DFT results

Crystal & Symmetry & Case & Method & Remark & Change in volume [%] \\
\hline
Ge2Si5C5 & Cm & at 12 GPa & DFT (r2SCAN) & doubtful: the cells may differ in a second way, such as a distortion that only some of them made, so their differences needn't come from the stated change & -13.13 \\
scandium tantalate (ScTaO₄) & P4̄m2 & at a pressure of 4.5 GPa & DFT (PBEsol) & - & -2.159 \\
PbZn₄Se₅ & I4/mmm & at a pressure of 6 GPa & DFT (PBEsol) & - & -7.101 \\
Co3PdSi4 & R3 & at 8 GPa & DFT (PBEsol) & - & -3.252 \\